ωB97X-D3(BJ) gives gaseous W(CO)4(NH3)⁻ (doublet, anion of: amminetetracarbonyltungsten) a highest CO ligand spin population (Hirshfeld) of 0.28 and a Hirshfeld spin population of the ammine ligand of 0.04.
ωB97X-D3(BJ) gives gaseous Ni(CO)3(SMe2)⁺ (doublet, cation of: tricarbonyl(dimethyl sulfide)nickel) a highest CO ligand spin population (Hirshfeld) of 0.03 and a Hirshfeld spin population on the dimethyl sulfide ligand of 0.06.
ωB97X-D3(BJ) predicts that gaseous Fe(CO)3(N2)⁻ (doublet, anion of: tricarbonyl(dinitrogen)iron) has a highest CO ligand spin population (Hirshfeld) of 0.02 and a Hirshfeld spin population on the dinitrogen ligand of 0.04.
ωB97X-D3(BJ) gives gaseous Co(allyl)(CO)3⁺ (doublet, cation of: (allyl)tricarbonylcobalt) a highest CO ligand spin population (Hirshfeld) of 0.03.